Task: estimate the DFT-r2SCAN result for DyPtSn (P-62m) (remark: metallic, and in good metals electrons carry most of the heat).
Answer: Pugh ratio (K/G) 2.02, longitudinal wave velocity 4.05 km s⁻¹, transverse sound velocity 2.21 km s⁻¹, vm 2.47 km s⁻¹, TD 264 K and amorphous limit of the lattice thermal conductivity 0.61 W/m·K

Q: What does DFT-r2SCAN give for YInO3 (P63/mmc)?
A: The Pugh ratio (K/G) is 2.50, the longitudinal wave velocity is 6.42 km s⁻¹, the transverse sound velocity is 3.28 km s⁻¹, the vm is 3.68 km s⁻¹, the TD is 453 K and the amorphous limit of the lattice thermal conductivity is 1.2 W/m·K.